Computed values

| compound | symmetry | theory | magnetic moment [μB/atom] |
|---|---|---|---|
| AlTiN2 | P4/mmm | r2SCAN+rVV10 | 0.0 |